Calculated properties

[HSEsol] WMoS₄, atomically thin sheet (remark: doubtful: it includes the strain energy of another functional's geometry): ΔE_mix vs. isostructural 2D WS₂ and 2D MoS₂ = -2.027 meV/atom
[PBE] W₃MoS₈, atomically thin sheet (remark: doubtful: the cell and its end members may not have kept one structure): ΔE_mix vs. isostructural 2D WS₂ and 2D MoS₂ = -1.804 meV/atom